Simulation summary

| formula | case | method | remark | result |
|---|---|---|---|---|
| non-crystalline In–Ga–Zn oxide with [In]:[Ga]:[Zn] = 2:1:3 | Zn atom (bonded to 4 O; 3.06 Å from the defect) at an O vacancy (charge +2; the missing O was bonded to 1 In and 3 Zn; nearest metals Zn at 1.9 Å, Zn at 2.1 Å, In at 2.5 Å, Zn at 2.6 Å and Zn at 3.1 Å) | LAK on r2SCAN geometries | such values missed their lab check; a learned potential made the glass | quadrupole coupling C_Q of ⁶⁷Zn -13.1 MHz |
| amorphous In-Zn oxide (In:Zn = 1:3) | Zn atom (bonded to 4 O; 3.43 Å from the defect) at an O vacancy with one H 3.7 Å away (charge -1; as H on metal; the missing O was bonded to 4 Zn; the metals nearest to the vacant site are Zn at 1.3 Å, Zn at 1.7 Å, Zn at 1.7 Å, Zn at 2.8 Å and In at 3.3 Å) | HSE06 on r2SCAN geometries | such values missed their lab check; a learned potential made the glass; it may ionize in a larger cell; metals trap two of the electrons, and in HSE06 such forms are almost never as stable as charge +1; includes a lasting rearrangement of the glass | quadrupole coupling C_Q of ⁶⁷Zn 26.9 MHz |
| gallium zinc oxide (amorphous, 1 Ga per 5 Zn) | Zn atom (bonded to 4 O; 2.90 Å from the defect) at interstitial H (charge +1; as a hydroxyl; nearest metals Zn at 2.4 Å, Zn at 2.4 Å, Zn at 2.5 Å, Zn at 2.6 Å and Zn at 2.8 Å) | DFT-r2SCAN | such values missed their lab check; a learned potential made the glass; includes a lasting rearrangement of the glass | quadrupole coupling C_Q of ⁶⁷Zn 16.3 MHz; field-gradient asymmetry η 0.67 |
| indium zinc oxide (amorphous, 1 In per 1 Zn) | Zn atom (bonded to 4 O at 1.92 to 2.02 Å) (the higher in coupling of 2 such), quenched sample no. 7, free of defects | r2SCAN with semicore states | such values missed their lab check; a learned potential made the glass | quadrupole coupling C_Q of ⁶⁷Zn 25.9 MHz |
| non-crystalline In–Ga–Zn oxide with [In]:[Ga]:[Zn] = 1:1:4 | Zn atom (bonded to 4 O; 2.28 Å from the defect) at an O vacancy with one H 3.6 Å away (charge -1; as H on metal; the missing O was bonded to 2 In and 2 Zn; the metals nearest to the vacant site are In at 1.8 Å, In at 2.1 Å, Zn at 2.3 Å, Zn at 2.4 Å and In at 3.5 Å) | DFT-r2SCAN | such values missed their lab check; a learned potential made the glass; it may ionize in a larger cell; metals trap two of the electrons, and in HSE06 such forms are almost never as stable as charge +1 | quadrupole coupling C_Q of ⁶⁷Zn 22.2 MHz; field-gradient asymmetry η 0.73 |
| amorphous Ga-Zn oxide (Ga:Zn = 1:2) | Zn atom (bonded to 3 O; to 4 O without the defect; 3.83 Å from the defect) at an O vacancy (charge 0; the missing O was bonded to 1 Ga and 3 Zn; nearest metals Zn at 1.4 Å, Zn at 1.8 Å, Zn at 1.8 Å, Ga at 3.2 Å and Zn at 3.2 Å) | DFT-r2SCAN | such values missed their lab check; a learned potential made the glass; includes a lasting rearrangement of the glass; the sign means little, as η is near 1 | quadrupole coupling C_Q of ⁶⁷Zn 48.5 MHz; field-gradient asymmetry η 0.94 |
| indium zinc oxide (amorphous, 1 In per 2 Zn) | Zn atom (neighbours O at 1.95, 2.01, 2.18 and 2.44 Å; H at 1.63 Å; nearest metal Zn at 2.65 Å; 1.63 Å from the defect) at interstitial H (charge -1; as H on metal; nearest metals Zn at 1.6 Å, Zn at 1.7 Å, In at 2.8 Å, Zn at 2.8 Å and Zn at 3.3 Å) | LAK on r2SCAN geometries | such values missed their lab check; a learned potential made the glass; usually not the lowest form at this charge | quadrupole coupling C_Q of ⁶⁷Zn 30.4 MHz; field-gradient asymmetry η 0.65 |
| amorphous In-Zn oxide (In:Zn = 1:5) | Zn atom (bonded to 4 O; 2.25 Å from the defect) at interstitial H (charge +1; as a hydroxyl; nearest metals Zn at 2.2 Å, Zn at 2.3 Å, Zn at 2.4 Å, Zn at 2.5 Å and Zn at 2.6 Å) | LAK on r2SCAN geometries | such values missed their lab check; a learned potential made the glass | quadrupole coupling C_Q of ⁶⁷Zn 16.2 MHz |
| amorphous In-Ga-Zn oxide (In:Ga:Zn = 2:1:2) | Zn atom (bonded to 3 O; to 4 O without the defect; 2.48 Å from the defect) at an O vacancy holding one H (charge +1; as H on metal; the missing O was bonded to 1 In and 3 Zn; nearest metals Zn at 1.9 Å, Zn at 2.3 Å, Zn at 2.5 Å, In at 2.8 Å and Zn at 3.8 Å) | DFT-r2SCAN | such values missed their lab check; a learned potential made the glass | quadrupole coupling C_Q of ⁶⁷Zn 54.9 MHz; field-gradient asymmetry η 0.20 |
| non-crystalline In–Ga–Zn oxide with [In]:[Ga]:[Zn] = 1:3:6 | Zn atom (bonded to 4 O; 3.58 Å from the defect) at an O vacancy holding one H (charge -1; as H on metal; the missing O was bonded to 2 Ga and 1 Zn; nearest metals Ga at 1.7 Å, Zn at 1.9 Å, Ga at 2.5 Å, Zn at 3.2 Å and Ga at 3.3 Å) | DFT-r2SCAN | such values missed their lab check; a learned potential made the glass; it may ionize in a larger cell; metals trap two of the electrons, and in HSE06 such forms are almost never as stable as charge +1 | quadrupole coupling C_Q of ⁶⁷Zn -19.4 MHz; field-gradient asymmetry η 0.86 |
| gallium zinc oxide (amorphous, 1 Ga per 1 Zn) | Zn atom (bonded to 4 O; 3.80 Å from the defect) at interstitial H (charge +1; as a hydroxyl; nearest metals Ga at 2.4 Å, Ga at 2.5 Å, Ga at 2.6 Å, Zn at 2.9 Å and Zn at 3.1 Å) | LAK on r2SCAN geometries | such values missed their lab check; a learned potential made the glass; includes a lasting rearrangement of the glass; the sign means little, as η is near 1 | quadrupole coupling C_Q of ⁶⁷Zn -12.9 MHz |
| gallium zinc oxide (amorphous, 5 Ga per 1 Zn) | Zn atom (bonded to 3 O at 1.88 to 2.00 Å), quenched sample no. 6, free of defects | r2SCAN with semicore states | such values missed their lab check; a learned potential made the glass | quadrupole coupling C_Q of ⁶⁷Zn 39.2 MHz |
| amorphous In-Zn oxide (In:Zn = 2:1) | Zn atom (bonded to 4 O; 3.58 Å from the defect) at an O vacancy holding one H (charge +1; as H on metal; the missing O was bonded to 1 In and 2 Zn; nearest metals Zn at 1.9 Å, In at 1.9 Å, Zn at 2.4 Å, In at 3.4 Å and In at 3.5 Å) | DFT-r2SCAN | such values missed their lab check; a learned potential made the glass | quadrupole coupling C_Q of ⁶⁷Zn -15.5 MHz; field-gradient asymmetry η 0.53 |
| non-crystalline In–Ga–Zn oxide with [In]:[Ga]:[Zn] = 1:3:2 | Zn atom (bonded to 4 O; 2.59 Å from the defect) at an O vacancy (charge 0; the missing O was bonded to 3 Ga; nearest metals Ga at 1.6 Å, Ga at 2.5 Å, Zn at 2.6 Å, Ga at 2.6 Å and Ga at 3.3 Å) | LAK on r2SCAN geometries | such values missed their lab check; a learned potential made the glass | quadrupole coupling C_Q of ⁶⁷Zn 23.4 MHz |
| non-crystalline In–Ga–Zn oxide with [In]:[Ga]:[Zn] = 1:2:1 | Zn atom (bonded to 5 O at 1.96 to 2.39 Å), quenched sample no. 5, free of defects | r2SCAN with semicore states | such values missed their lab check; a learned potential made the glass | quadrupole coupling C_Q of ⁶⁷Zn -18.7 MHz |
| InGaZnO4 in the amorphous state | Zn atom (with a share of the trapped electrons; neighbours O at 1.98 and 2.19 Å; H at 1.70 Å; nearest metal Ga at 2.51 Å; 1.42 Å from the defect) at an O vacancy with one H 2.1 Å away (charge -1; as H on metal; the missing O was bonded to 1 Ga and 2 Zn; the metals nearest to the vacant site are Zn at 1.4 Å, Ga at 1.6 Å, Zn at 2.8 Å, Zn at 3.4 Å and Zn at 3.6 Å) | LAK on r2SCAN geometries | such values missed their lab check; a learned potential made the glass; metals trap two of the electrons, and in HSE06 such forms are almost never as stable as charge +1; the sign means little, as η is near 1 | quadrupole coupling C_Q of ⁶⁷Zn 22.1 MHz; field-gradient asymmetry η 0.99 |
| gallium zinc oxide (amorphous, 2 Ga per 1 Zn) | Zn atom (bonded to 4 O; 3.64 Å from the defect) at an O vacancy holding two H (charge +2; as one H on metal and a hydroxyl; the missing O was bonded to 2 Ga and 1 Zn; nearest metals Ga at 1.7 Å, Zn at 2.0 Å, Ga at 2.5 Å, Zn at 2.9 Å and Ga at 3.1 Å) | DFT-r2SCAN | such values missed their lab check; a learned potential made the glass; includes a lasting rearrangement of the glass | quadrupole coupling C_Q of ⁶⁷Zn -20.9 MHz; field-gradient asymmetry η 0.21 |
| amorphous In-Ga-Zn oxide (In:Ga:Zn = 5:1:6) | Zn atom (bonded to 4 O at 1.92 to 2.25 Å), defect-free, quenched sample 7 | r2SCAN with semicore states | such values missed their lab check; a learned potential made the glass | quadrupole coupling C_Q of ⁶⁷Zn -33.3 MHz |